{"compound": "ordered Ba₀.₂₅Ca₀.₇₅Te", "space_group": "Pm3̄m", "method": "DFT (PBEsol)", "calculated Eg^dir [eV]": 1.306}
{"compound": "TiPt₃S₃Se₅", "space_group": "Pm", "method": "r²SCAN+D3(BJ)", "remark": "without LO-TO splitting", "highest optical phonon frequency at Γ [cm-1]": 382}
{"compound": "Nb₅Pt", "space_group": "C2/m", "method": "DFT (PBEsol)", "electronic density of states near the Fermi level (within about 0.2 eV) [states/eV per atom]": 0.808, "GH [GPa]": 66.25, "Young's modulus (Voigt–Reuss–Hill average) [GPa]": 179.6, "polycrystalline Poisson's ratio ν (Hill average)": 0.355, "longitudinal sound velocity vl (polycrystalline) [km/s]": 5.252, "transverse wave speed cT in a polycrystalline solid [km/s]": 2.490}
{"compound": "SrCaSF₂", "space_group": "P4/mmm", "system": "superlattice with 2/2 periodicity", "method": "r²SCAN+D4", "mean clamped-ion dielectric constant": 3.521, "long-wavelength refractive index n∞ averaged over polarisation directions": 1.877, "double refraction (ne − no)": -0.136}